First-principles data

ordered Ga1.5Al0.5S3 (space group R3)
functional: PBEsol
Debye temperature from elastic wave velocities: 388.5 K

MoTiN2 (space group P4/mmm)
functional: r2SCAN
Debye temperature from elastic wave velocities: 646.6 K

B3PAsSb (space group Cm)
functional: PET-OMat-S (machine-learned potential)
Debye temperature from elastic wave velocities: 622.8 K

WC-type HfN
functional: SevenNet-0 (machine-learned potential)
Debye temperature from elastic wave velocities: 411.0 K
expt.: HfN (NaCl type, Fm-3m): Debye temperature = 291 K (298 K, diffraction, X-ray Debye-Waller factors)

Al2Ga4P3Sb3 (space group Pm)
functional: PET-OMat-S (machine-learned potential)
Debye temperature from elastic wave velocities: 314.5 K

ordered InP0.25As0.5Sb0.25 (space group Cm)
functional: PET-OMAD-S (machine-learned potential)
Debye temperature from elastic wave velocities: 224.8 K

SrCuO2 (space group P4/mmm), on the lattice of CaCuO2
functional: PBE
Debye temperature from elastic wave velocities: 555.0 K

PdFe2 (space group C2/m)
functional: PET-OMat-S (machine-learned potential)
remark: not the ground state; doubtful: it relaxed to a cell whose proportions differ from the given one's by over 8%
Debye temperature from elastic wave velocities: 213.4 K

ordered Hg0.25Zn0.75S0.5Se0.5 (space group P3m1)
functional: PBEsol
Debye temperature from elastic wave velocities: 249.6 K

InGa2N3 (space group Immm)
functional: PBE
Debye temperature from elastic wave velocities: 568.2 K

Fe2Mn (space group P-3m1)
functional: LDA
Debye temperature from elastic wave velocities: 674.4 K

AlHf (space group P4/mmm)
functional: r2SCAN
Debye temperature from elastic wave velocities: 345.4 K

WTeO6 (space group P4/mmm)
functional: r2SCAN
Debye temperature from elastic wave velocities: 662.2 K

ordered In0.5Ga0.25Al0.25P (space group Pmm2)
functional: PET-MAD-S 1.6+D3(BJ) (machine-learned potential)
Debye temperature from elastic wave velocities: 356.7 K

BaSrOS (space group R3m)
functional: PBE
Debye temperature from elastic wave velocities: 250.9 K

ordered AlP0.5As0.5 (space group Pmn2_1)
functional: GFN1-xTB (tight binding)
Debye temperature from elastic wave velocities: 393.1 K

GaAs (space group P6_3/mmc)
functional: GFN1-xTB (tight binding)
Debye temperature from elastic wave velocities: 197.4 K
expt.: GaAs (zincblende, F-43m): Debye temperature = 344 K (300 K)

Ga3PAsSb (space group Cm)
functional: PET-OMat-S+D3(BJ) (machine-learned potential)
Debye temperature from elastic wave velocities: 310.6 K

AlScO3 (space group C2/m)
functional: PBEsol
Debye temperature from elastic wave velocities: 695.0 K

BiIn3O6 (space group R3)
functional: PBEsol
Debye temperature from elastic wave velocities: 360.4 K

GaCd2CuS4 (space group I-42m)
functional: r2SCAN
Debye temperature from elastic wave velocities: 274.2 K

half-Heusler NiHfSi
functional: PBEsol
Debye temperature from elastic wave velocities: 419.4 K

CrMo2N3 (space group R32)
functional: MACE-MPA-0 (machine-learned potential)
Debye temperature from elastic wave velocities: 693.9 K

Al2ScYO6 (space group P-3m1)
functional: PBE
Debye temperature from elastic wave velocities: 690.2 K